ωB97M-V/SMD//B3LYP-D4 with no outer waters predicts that the aqueous conversion of [Cu(CHN4)(H2O)4]⁺ (square pyramidal, doublet, ligand bound by 1 ring N) to [Cu(CHN4)(H2O)5]⁺ (octahedral, doublet, ligand bound by 1 ring N) (balanced by liquid water; ligand, in any protonation state: tetrazolate) (remark: not checked against measurements) has a ΔG°(25 °C) of 2.8 kJ mol⁻¹.